Calculated properties

With r2SCAN meta-GGA, we obtain for In2TeS (Ima2) a calculated bandgap energy of 0.2 eV. With HISS+SOC, we obtain for K6O2Se (P-31m) a calculated bandgap energy of 2.5 eV. With HSE03, we obtain for the (11-20) surface plane of Ti4CuAl3 (R3m, #160) (7.1 Å film) a calculated bandgap energy of 0.0 eV. With TASK, we obtain for a sheet of RhPoAt (C2/m) (1 layer) a calculated bandgap energy of 1.2 eV. Calculations on Pd2AuSi4 (R-3m, #166) with DFT-LDA yield a calculated bandgap energy of 0.0 eV. With HSE06 hybrid DFT, we obtain for Pb4Cd2Te5Se (C2/m, #12) a calculated bandgap energy of 0.4 eV. Calculations on Mg3Be3NiO8 (C2/m, #12) with HSE12 yield a calculated bandgap energy of 3.9 eV. With MVS, we obtain for CdPb3SSeTe2 (Fmmm, #69) a calculated bandgap energy of 0.8 eV. With DFT-LDA, we obtain for the (111) surface plane of fluorite-type AuGa2 (14.0 Å film) a calculated bandgap energy of 0.0 eV. In experiments on bulk AuGa2 (CaF2 type, Fm-3m), the band gap is 0 eV (a metal, no gap). Calculations on the (110) surface plane of Zr4NbPd3 (P4/mmm, #123) (12.0 Å film) with HSEsol yield a calculated bandgap energy of 0.0 eV. Calculations on the (001) surface plane of MgTiZn (P4/nmm, #129) (10.3 Å film) with DFT-LDA yield a calculated bandgap energy of 0.0 eV. Calculations on CoNiAuCuN (Pmmm, #47) with TASK yield a calculated bandgap energy of 0.0 eV. Calculations on the (001) surface plane of Ti2MoGe6 (C222, #21) (20.1 Å film) with r²SCAN+rVV10 yield a calculated bandgap energy of 0.0 eV. Calculations on Ba3Sr3Mg3ZnHg2N3 (Pmmm) with DFT (PBEsol) yield a calculated bandgap energy of 0.0 eV. With HSE06 hybrid DFT, we obtain for Fe2CoPt2Ni (P4mm) a calculated bandgap energy of 0.0 eV. Calculations on a (001)-cut slab of Ba2PdGa2 (about 11 Å thick (on the ordered crystal's own axes), with Al for the outermost Ga) with DFT (PBEsol) yield a calculated bandgap energy of 0.0 eV. With HISS, we obtain for the (010) surface plane of RhPd5 (Cmmm, #65) (11.6 Å film) a calculated bandgap energy of 0.0 eV. Calculations on the (110) surface of Sc4ZrRh5 (P4/mmm) (9.0 Å film) with r2SCAN meta-GGA yield a calculated bandgap energy of 0.0 eV. Calculations on MgHg2SSe2 (P1, #1) with HSE06 hybrid DFT yield a calculated bandgap energy of 1.1 eV. Calculations on the (100) surface plane of V3Si2 (P4/mbm, #127) (6.3 Å film) with MS1 yield a calculated bandgap energy of 0.0 eV. Calculations on the (110) surface plane of Y2NiIn (P4/mmm, #123) (7.2 Å film) with HSE06 hybrid DFT yield a calculated bandgap energy of 0.0 eV. With r2SCAN meta-GGA, we obtain for the (110) surface of rock-salt SrS (Fm-3m) (8.4 Å film) a calculated bandgap energy of 2.8 eV. In experiments on bulk SrS (Fm-3m), the band gap is 4.1 eV (298 K). With r2SCAN meta-GGA, we obtain for NbAsSe5 (P21/m, #11) a calculated bandgap energy of 0.0 eV. Calculations on the (110) surface plane of NaCdSbS3 (C2/c, #15) (8.5 Å film) with HSE06 hybrid DFT yield a calculated bandgap energy of 1.3 eV. Calculations on Ba2YO3F (P4/nmm, #129) with HSE06 hybrid DFT yield a calculated bandgap energy of 4.9 eV. With HSE06 hybrid DFT, we obtain for the (11-20) surface plane of Mg2CdHgSe4 (P3m1, #156) (4.3 Å film) a calculated bandgap energy of 3.1 eV. With HSE06 hybrid DFT, we obtain for the (10-10) surface of Zr2Si (P-62m) (19.0 Å film) a calculated bandgap energy of 0.0 eV. When bulk Zr2Si (tetragonal, I4/mcm) is measured, the band gap is 0 eV (metallic, no gap). Calculations on the (010) surface plane of Ca2ZrSnS6 (P21/c, #14) (14.0 Å film) with PBE0@PBE yield a calculated bandgap energy of 2.5 eV. Calculations on Zr8CuNiGa2 (P422, #89) with HSE12s yield a calculated bandgap energy of 0.0 eV. With HSEsol, we obtain for a (001)-cut slab of Au2Ag8Zn (about 12 Å thick (on the ordered crystal's own axes), with Cd for the outermost Ag) a calculated bandgap energy of 0.0 eV. With HSE06 hybrid DFT, we obtain for the (001) surface plane of ScInZnSe3 (P21/m, #11) (9.7 Å film) a calculated bandgap energy of 2.0 eV. Calculations on Sc4P2SeS (C2/c, #15) with HSEsol yield a calculated bandgap energy of 0.0 eV.